Simulation summary

According to r²SCAN+rVV10, Ag2CdGeSe4 [I-4] has a magnetic moment of 0.00 μB per atom.